Calculated properties

Q: What does PBEsol on r2SCAN geometries give for an extra Mo atom in amorphous Sc2O3 (charge +5, Fermi level at mid-gap, mean over cells' lowest sites) (remark: not checked against measurements; a learned potential made the glass)?
A: The solution energy (against bulk Mo) is -0.39 eV and the solution energy (against a free Mo atom) is -7.51 eV.